We ran MACE-MPA-0+D3(BJ) (machine-learned potential) on Sb substituting for Se (site 4 of 5) in W3MoS3Se5 [P3m1] (1 in 15) and found that its substitution energy is 1.69 eV.
When I substituting for Te in trigonal Te [P3121] (1 in 27) is calculated with PBE+D3(BJ), the lattice constant a is 4.253 Å, the lattice constant c is 6.103 Å, the mean distance from the doped site to its 2 nearest neighbours is 3.146 Å and the change in volume per atom is -0.622 %.